DFT results

CeV2O5 (Cmcm, orthorhombic); r2SCAN; computed VBM–CBM gap: 0.20 eV
MgZn3Te4 (I-42m), temperature: 900, bands: hse06, doping: 19; Boltzmann transport with scattering in proportion to the density of states (r2SCAN's bands fitted to HSE06's, with spin-orbit coupling); Seebeck coefficient at 900 K and an electron concentration of 10¹⁹ cm⁻³ (scattering rate proportional to the DOS): -142 μV/K; Seebeck coefficient at 900 K and a hole concentration of 10¹⁹ cm⁻³ (scattering rate proportional to the DOS): 370 μV/K
Ca3SbBO3 (P63/mmc); r2SCAN; ion-clamped dielectric constant (r²SCAN): 4.99
MoB3 (R-3m, rhombohedral); r2SCAN; rms Fermi velocity: 5.30 10⁵ m/s; a-axis plasma frequency: 2.95 eV; b-axis plasma frequency: 2.95 eV; unscreened plasma frequency along c: 3.01 eV